{"compound": "RbGdO2", "space_group": "R-3m, no. 166", "system": "(11-20) surface, 5.3 Å film", "method": "CHGNet 0.3.0 (machine-learned potential)", "surface energy [J/m2]": 0.72}